At the r²SCAN level, Al₃PdPt₄Y₂ (space group P4̄m2, no. 115) shows a width of hyperbolic range of 0.00 eV and a mean interband ε2 from 800 to 2500 nm of 42.